First-principles data

1. Sm3TmO6 (space group R-3): HSE06 volumetric mass density 7.58 g/cm3, energy above the convex hull of competing phases -2 meV atom⁻¹
2. RhLuGe2 (space group Immm, No. 71): r2SCAN+rVV10 volume per atom 18 A^3/atom
3. Ni7Co5 (space group Cmmm, No. 65): r2SCAN calculated energy band gap 0.0 eV
4. Pt2HfGe (space group Cmcm): r2SCAN magnetic moment 0.0 μ_B/atom